{"formula": "(CH3)3CNH2 adsorbed on Si-terminated hexagonal MoSi2(10-11)", "xc": "detailed balance with unit sticking on rev-vdW-DF2", "remark": "this method missed its lab check on binding energies", "log10(k_d/s⁻¹) for desorption at 200 °C": 5.4, "log10(k_d/s⁻¹) for desorption at 300 °C": 7.5, "log10(k_d/s⁻¹) for desorption at 400 °C": 8.9}
{"formula": "α-Al2O3", "sg": "R-3c", "case": "Hf on Al's site, charge 0, spin 1/2, about C3 symmetry, nucleus: Hf with 6 O at 2.02 to 2.17 Å, part of the defect and with the most spin", "xc": "hybrid DFT (HSE06)", "remark": "hardly checked against measurements for such a metal; the orbital term is left out, and may be large; the isotropic part lacks core polarization", "hafnium-177 hyperfine interaction tensor eigenvalue closest to zero [MHz]": 62.5, "¹⁷⁷Hf HFC principal value A_ii (second largest in magnitude) [MHz]": 62.5, "¹⁷⁷Hf principal hyperfine coupling constant (largest in magnitude) [MHz]": 118}
{"formula": "the gas-phase dissociative electron attachment e⁻ + BH(CO) → BH⁻ + CO", "xc": "ωB97M-V//ωB97X-D3(BJ)", "remark": "not checked against measurements", "0 K thermochemical threshold energy [eV]": 1.79}
{"formula": "amorphous SiO2 with 4.1 OH per nm²", "case": "band of the Si-O stretch of O bonded to Hf and Si (mixed with the antisymmetric Hf-O stretch of O bonded to Hf and Si; the 2nd highest in wavenumber of 3 such; one mode per cell) at the reacting site after the step O-H* + (O)2HfCl2* → (O)3HfCl* + HCl (earlier: HfCl4 binds at O-H and loses Cl as HCl, then the grafted group loses Cl as HCl to another O-H), 1.5 nm² cell", "xc": "rev-vdW-DF2", "remark": "not checked against measurements; one small patch, and a learned potential made the glass; the product may have lower forms", "out-of-plane IR intensity per cell [km/mol]": 5.5}
{"formula": "α-PbO2 phase of TiO2 with 1 Sb substituting for Ti and 1 N for O per 8-formula-unit cell", "case": "lowest arrangement found, stress-free", "xc": "DFT-PBEsol", "remark": "the same calculation in r2SCAN+rVV10 missed its lab check; these methods wrongly put other TiO2 phases below rutile; the α-PbO2-type cell's phonons weren't tested", "E − E_rutile [meV per formula unit]": -14.8}
{"formula": "non-crystalline Ga-Zn oxide of metal composition Ga:Zn = 5:1", "case": "Ga atom (bonded to 5 O at 1.84 to 2.18 Å), defect-free, quenched sample 2", "xc": "LAK on r²SCAN geometries", "remark": "such values missed their lab check; a learned potential made the glass; the sign means little, as η is near 1", "quadrupole interaction constant C_Q of the ⁷¹Ga nucleus [MHz]": 15.7}
{"formula": "the gas-phase reaction Pd(dmp)2 → Pd(dmp) + dmp", "case": "dmp: 3-dimethylaminopropyl", "xc": "r²SCAN-D4//PBE0-D3(BJ)", "remark": "not checked against measurements", "bond dissociation energy at 298 K (as an enthalpy) [kJ mol⁻¹]": 332.9}
{"formula": "isolated Au atom on a suspended pristine InSe monolayer", "xc": "HSE06+rVV10 on r²SCAN+rVV10 geometries", "remark": "not checked against measurements; may not be converged", "energy barrier for passing through the monolayer from its lowest-energy site [eV]": 1.45}
{"formula": "isolated slab with 5 metal-atom layers built from bulk P42/nmc Hf0.5Zr0.5O2 in the (101) orientation", "case": "indexed on a 3.6 × 3.6 × 5.2 Å cell, Hf and Zr in alternate planes, with 4 × (O added as a peroxide) on each face per 45 Å² cell", "xc": "r²SCAN+rVV10", "remark": "not checked against measurements; it may have no barrier to the lower form; only metastable", "cation interlayer distance d_1,2, counted from the higher-vacuum-level face [Å]": 3.104, "cation interlayer distance d_2,3, counted from the higher-vacuum-level face [Å]": 2.991, "cation interlayer distance d_3,4, counted from the higher-vacuum-level face [Å]": 2.985, "cation interlayer distance d_4,5, counted from the higher-vacuum-level face [Å]": 3.043}
{"formula": "gas-phase reaction InH3(NH3) → InH3 + NH3", "xc": "PBE0-D3(BJ)", "remark": "this method missed its lab check", "bond dissociation energy at 298 K (as an enthalpy) [kJ mol⁻¹]": 72.7, "reaction entropy at 298 K and 1 bar [J/(mol K)]": 119}
{"formula": "attack of aqueous HF on Si(SiH3)2(OH)–H (molecular model of Si) with Si–H bond rupture", "case": "3 further explicit waters, etchant at 1 mol/L, associative path", "xc": "PBE0-D3(BJ)/SMD//B3LYP-D4", "remark": "this method missed its lab check; the change with temperature is unreliable", "base-10 logarithm of the per-bond Eyring rate in s⁻¹ at 80 °C and an etchant concentration of 1 mol L⁻¹": 2.1}
{"formula": "Mo(110) (clean surface)", "case": "(2,4-dimethylpentadienyl)(ethylcyclopentadienyl)ruthenium adsorbed, 1.12 nm² cell", "xc": "r²SCAN+rVV10", "remark": "crowded by its periodic images; the adsorbed molecule has a nearly broken bond", "minimum Ru(molecule)–Mo(surface) distance [Å]": 2.34, "minimum C(molecule)–Mo(surface) distance [Å]": 2.22, "largest relative Ru–C bond length change (elongation) in the adsorbed molecule [%]": 118, "sum of the Bader net atomic charges over the adsorbed molecule [e]": -2.35}
{"formula": "the gas-phase dissociative electron attachment e⁻ + ZrCl3(SMe) → ZrCl3⁻ + SMe", "xc": "B2GP-PLYP-D3(BJ)//ωB97X-D3(BJ)", "remark": "not checked against measurements; a ground state's spin is unsure; spin-contaminated", "0 K thermochemical threshold energy [eV]": 2.38}
{"formula": "non-crystalline Si2N2O", "case": "reaction Si-N + HF → Si-F + H-N of one molecule with one Si-N bond, at one 1.75 Å bond picked as typical, with the attacked Si bonded to 4 N, and the leaving N to 3 Si at angles of 109° and 121° to the bond, with the molecule beside it, before it reacts", "xc": "r²SCAN+rVV10", "remark": "a learned potential made the glass", "QTAIM charge of the attacked Si center [e]": 3.07, "Bader charge on the leaving N atom [e]": -2.27, "Bader charge q of the F from the incoming molecule [e]": -0.81, "q_Bader(transferred H) [e]": 0.76}
{"formula": "normal As–As bond in the vicinity of the In0.5Ga0.5As(001)/Al2O3 interface (In0.5Ga0.5As with As termination)", "case": "1.2 Å into the In0.5Ga0.5As from interface 2, the lower As-terminated (001) face of In0.5Ga0.5As against Al2O3, total charge 0, reaction: As-As + H2O → As-OH + H-As", "xc": "HISS", "remark": "one path at one site in one model; an end point may not be fully relaxed; more than one step, with one saddle converged; not checked against measurements", "TS energy referenced to the separated reactants, neutral site and gas-phase H2O [eV]": 0.67}
{"formula": "gaseous Mo(HCOO)Cl3", "xc": "ωB97X-D3(BJ)", "μ_tot [D]": 3.18}
{"formula": "4H-carborundum", "case": "tungsten interstitial, net spin 1 μB at charge +1 and 0 μB at charge 0", "xc": "hybrid DFT (HSE06)", "ΔQ (+1/0) [amu^½ Å]": 1.38, "largest atom displacement on changing charge state, +1/0 [Å]": 0.10}
{"formula": "C-type yttrium sesquioxide", "case": "chlorine atom occupying an oxygen lattice site, in its lowest form at each charge", "xc": "DFT (r2SCAN)", "remark": "not checked against measurements", "minimum principal component of the elastic dipole tensor, charge state +1, Fermi level at the valence band maximum (positive for expansion) [eV]": 5.1, "P_2 (principal elastic dipole components ordered P_1 ≤ P_2 ≤ P_3, positive = expansive), q = +1, E_F = E_VBM [eV]": 10.0, "maximum eigenvalue of the elastic dipole tensor P_ij for q = +1 and E_F = E_VBM (positive = expansive) [eV]": 17.9}
{"formula": "LiIr3", "sg": "Imm2", "case": "axes a < c < b", "xc": "RPBE + Boltzmann transport with electron-phonon scattering", "remark": "the same calculation in r2SCAN missed its lab check", "electron-phonon resistivity at 295 K along [100] [μΩ·cm]": 10.5, "ρ_b(295 K), phonon-limited [μΩ·cm]": 26.5, "electrical resistivity due to phonon scattering at 295 K, current along c [μΩ·cm]": 19.2, "phonon-limited electrical resistivity at 295 K from the direction-averaged conductivity [μΩ·cm]": 16.2, "carrier mean free path of the electrons at 295 K, as the ρλ product over the electron-phonon resistivity [nm]": 4.73}
{"formula": "the gas-phase dissociative ionization e⁻ + AlH(NH2) → Al(NH2)⁺ + H + 2 e⁻", "xc": "PBE0-D3(BJ)//ωB97X-D3(BJ)", "remark": "not checked against measurements", "0 K thermochemical threshold energy [eV]": 10.14}
{"formula": "wurtzite-type GaN with zinc substituted on 8.33% and silicon on 8.33% of the cation sites", "case": "(0001) film at +2% biaxial strain, one quasi-random Ga40Zn4Si4N48 cell, single domain", "xc": "r²SCAN+rVV10", "remark": "not checked against measurements", "e33 [C/m2]": 1.00, "e31 [C/m2]": -0.24, "e15 [C/m2]": -0.19, "piezoelectric stress constant e31,f of a clamped thin film [C/m2]": -0.49}
{"formula": "coincidence interface of Al3Sc(111) with N-terminated TiN(111)", "case": "matched at 1:4 surface cells, rotated by 0°, TiN strained by -3.4% and -3.4%", "xc": "RPBE", "remark": "not checked against measurements; an idealized interface; the partner is strained, as a thick film wouldn't be", "work of cleaving inside the Al3Sc, leaving its interfacial layer attached [J m⁻²]": 2.20}
{"formula": "the aqueous cleavage of the Ge-Sn bond of GeH2(OH)-SnH3 (a cluster model of GeSn) by HF", "case": "3 further explicit waters, etchant at 1 mol/L, associative path", "xc": "ωB97M-V/SMD//B3LYP-D4", "remark": "this method missed its lab check", "gas-phase ΔE_el part of the activation Gibbs energy at 25 °C [kJ mol⁻¹]": 75.9, "continuum solvation component of the Gibbs free energy barrier at 25 °C [kJ mol⁻¹]": -1.0, "zero-point correction to the Gibbs free energy barrier at 25 °C [kJ mol⁻¹]": -6.0, "thermal enthalpy component of the free energy barrier at 25 °C [kJ mol⁻¹]": 1.1, "entropy term (-TΔS) of the free energy barrier at 25 °C [kJ mol⁻¹]": 44.7}
{"formula": "bare Ru(0001)", "case": "reaction Ru(tmm)(CO)3 → C7H5O3Ru* + H* (by C-H scission; Ru(tmm)(CO)3 = tricarbonyl(trimethylenemethane)ruthenium) at a full inhibitor layer of isopropanol (bound by iPrOH → C3H7O* + ½ H2; 3.8 per nm²), 1.57 nm² cell, gas at 10 Pa", "xc": "transition-state theory on r²SCAN+rVV10", "remark": "not checked against measurements; assumes that the H is carried off; with estimated vibrations", "log10(net TOF / s⁻¹) at 150 °C, without competing reactions": -3.6, "log10(net TOF / s⁻¹) at 250 °C, without competing reactions": -3.1, "log10(net TOF / s⁻¹) at 350 °C, without competing reactions": -2.8}